Simulation summary

Calculations on Au on Si's site next to interstitial C in diamond cubic Si in Fd-3m (charge -2, spin 1/2, about Cs symmetry, nucleus: Si with 1 C at 1.86 Å, 3 Si at 2.30 to 2.49 Å and 1 Au at 2.42 Å, 1.86 Å from the atom with the most spin) with HSE06 yield a net spin on the atom (in its Voronoi cell) of 0.011 electrons, a net s spin on the atom (in its PAW sphere) of -0.004 electrons, a net p spin on the atom (in its PAW sphere) of -0.010 electrons and a net d spin on the atom (in its PAW sphere) of 0.013 electrons.

With rev-vdW-DF2, we obtain for a 6-atom platinum nucleus on the clean MgO(100) surface (best structure from the search, no reaction with the substrate) (remark: the same calculation in r2SCAN+rVV10 missed its lab check; the program warned about an electronic state) a binding energy per atom against free atoms (positive if bound) of 4.11 eV.

With rev-vdW-DF2//r2SCAN+rVV10, we obtain for the reaction SiH3(nBu) → C4H11Si* + H* (by C-H scission; SiH3(nBu) = butylsilane) on bare Ru(0001) (1.01 nm² cell) (remark: r2SCAN+rVV10 missed its lab check on barriers; other bonds change too) a transition-state energy (relative to the separated reactants) of -2.20 eV and a largest barrier from a minimum on the path itself of 0.40 eV.

Calculations on NbCl$_{5}$/Ge(100)-p(2×2), clean surface with buckled dimers (adsorbed without dissociation, 0.78/nm²) with r2SCAN+rVV10 (remark: partly dissociated, with a bond stretched by over 18%) yield a deformation energy of the surface of 0.42 eV, a deformation energy of the adsorbate of 1.52 eV, an interaction energy of the deformed adsorbate and surface of -3.86 eV, a nonlocal dispersion term of the adsorption energy of -0.46 eV, a zero-point energy change on adsorption of 0.01 eV and a highest harmonic wavenumber of the adsorbate of 412 cm-1.